Computed values

## BaAg2SnTeSe3 (P1)
r²SCAN+rVV10 and r²SCAN results
remark: signs depend on the cell's orientation
piezoelectric coefficient d31: 1.5 pC/N
piezoelectric coefficient d32: -5.9 pC/N
piezoelectric coefficient d33: 2.7 pC/N
piezoelectric coefficient d34: -17.9 pC/N
piezoelectric coefficient d35: 8.9 pC/N
piezoelectric coefficient d36: -16.3 pC/N

## IrSbS (Pca21)
r²SCAN results
remark: signs depend on the cell's orientation
piezoelectric coefficient d15: -1.8 pC/N
piezoelectric coefficient d24: -0.4 pC/N
piezoelectric coefficient d31: -0.3 pC/N
piezoelectric coefficient d32: 0.0 pC/N
piezoelectric coefficient d33: 0.7 pC/N

## CuMnGaS3 (Cm)
r²SCAN and HSE06 results
remark: signs depend on the cell's orientation
piezoelectric coefficient d11: 2.1 pC/N
piezoelectric coefficient d12: -0.3 pC/N
piezoelectric coefficient d13: -1.7 pC/N
piezoelectric coefficient d15: 1.6 pC/N
piezoelectric coefficient d24: 1.4 pC/N
piezoelectric coefficient d26: -4.3 pC/N

## CsIO3 (R3m)
r²SCAN results
remark: signs depend on the cell's orientation
piezoelectric coefficient d15: -39.2 pC/N
piezoelectric coefficient d22: 10.0 pC/N
piezoelectric coefficient d31: -2.8 pC/N
piezoelectric coefficient d33: -14.2 pC/N

## CaWON2 (P1)
r²SCAN results
remark: signs depend on the cell's orientation
piezoelectric coefficient d11: -8.8 pC/N
piezoelectric coefficient d12: 5.9 pC/N
piezoelectric coefficient d13: -1.5 pC/N
piezoelectric coefficient d14: -10.4 pC/N
piezoelectric coefficient d15: -41.6 pC/N
piezoelectric coefficient d16: -16.8 pC/N

## SrMgSF2 (P4mm)
r²SCAN results
remark: signs depend on the cell's orientation
piezoelectric coefficient d15: -4.2 pC/N
piezoelectric coefficient d31: -15.6 pC/N
piezoelectric coefficient d33: 47.8 pC/N

## TiNbO4 (I41md)
PBEsol+U results
remark: signs depend on the cell's orientation
piezoelectric coefficient d15: -15.8 pC/N
piezoelectric coefficient d31: 0.6 pC/N
piezoelectric coefficient d33: -1.7 pC/N

## Sr3CaHf4O12 (Pm)
r²SCAN results
remark: signs depend on the cell's orientation
piezoelectric coefficient d31: -0.7 pC/N
piezoelectric coefficient d32: 1.2 pC/N
piezoelectric coefficient d33: -0.7 pC/N
piezoelectric coefficient d35: -1.6 pC/N